crystal & symmetry & functional & result & experimental value \\
\hline
rutile NiF2 & P42/mnm & r2SCAN+U & shear modulus 43.4 GPa; E-modulus 117 GPa; Poisson's ratio 0.34; mass per unit volume 4.81 g/cm^3; inverse volume compressibility 124 GPa; universal anisotropy index A^U 2.7 & shear modulus = 45.9 GPa (rutile, 300 K, Hill average from single-crystal elastic constants, ultrasonic pulse), Poisson's ratio = 0.331 (rutile, 300 K, Hill average from single-crystal elastic constants, ultrasonic pulse), density = 4.72 g/cm³ (pycnometry in benzene), bulk modulus = 120.7 GPa (adiabatic) \\
orthorhombic Sc$_6$Ag$_5$Zn & Immm & r²SCAN & bulk resistivity times mean free path along the axis where the product is largest 12.4 ×10⁻¹⁶ Ω m² & - \\
Ba5Ge3F & I4/mcm & r²SCAN & shear modulus 17.3 GPa; E-modulus 43.6 GPa; Poisson's ratio 0.26; mass per unit volume 5.09 g/cm^3; inverse volume compressibility 29.8 GPa; universal anisotropy index A^U 0.22 & - \\
monoclinic Sc$_4$Pd$_2$In$_5$ & P2/m & r²SCAN & interband ε$_2$ at 0.5 eV 75; interband ε$_2$ at 0.75 eV 50; interband ε$_2$ at 1 eV 39; interband ε$_2$ at 1.25 eV 32; interband ε$_2$ at 1.5 eV 26; interband ε$_2$ at 2 eV 17 & - \\
tetragonal PdCrSnO$_6$ & P4$_2$nm & r2SCAN shifted to the HSE06 gap & theoretical energy difference ΔE (absorption onset minus band gap) 0.07 eV; absorption threshold for vertical transitions at α = 10 μm⁻¹ 2.33 eV; direct absorption coefficient at 589 nm 0.00 per μm; ideal solar cell efficiency for a 0.5 μm thick absorber with direct absorption only 14.5 % & - \\
hexagonal TaNi$_6$Zn & P$\bar{6}$m2 & r²SCAN & D(E$_F$) with spin-orbit interaction 0.42 per eV per atom; spin-orbit-corrected cohesive energy E$_{coh}$ 4.75 eV atom⁻¹ & - \\
In6PuO12 & R-3 & r2SCAN+U & average net Bader charge per In atom 1.99 e; average net Bader charge per Pu atom 2.71 e; average net Bader charge per O atom -1.22 e & - \\
PtCrO2 & R-3m & HSE06 & magnitude of the largest Cr magnetic moment within atomic spheres 2.43 μB & - \\